AlPt2Ti (No. 225) | r2SCAN+SOC | heat of formation: -1.0 eV atom⁻¹
CHf3Mg (No. 221) | LDA (remark: doubtful: it includes the strain energy of another functional's geometry) | heat of formation: -0.3 eV atom⁻¹
CsInSe3 (Cc) | r²SCAN | harmonic mean of the directional hole effective masses: 1.663 m0
Co8Fe (No. 139), ε_[100] = -2%, uniaxial | GGA-PBEsol | magnetization M: 1.7 μB per atom
CrPt2 (No. 63) | r²SCAN | density of states within about 0.2 eV of the Fermi energy: 1.157 states/eV per atom | spin polarization near the Fermi level: 54.55 % | largest atomic spin magnetic moment: 3.211 Bohr magnetons
Zr2V2C3 (C2/m) | LDA | density of states within about 0.2 eV of the Fermi energy: 0.420 states/eV per atom
Cl5Cs2Sc (No. 123) | HSE | computed Eg (direct): 5.195 eV | Voigt–Reuss–Hill shear modulus: 6.19 GPa | E_VRH: 15.61 GPa | elastic stiffness c11: 17.72 GPa | elastic stiffness c12: 1.79 GPa | elastic stiffness c13: 5.94 GPa
Be2Cd3SSe4 (No. 119) | GGA-PBEsol | lowest zone-center optical phonon frequency (negative if imaginary): 23.88 cm⁻¹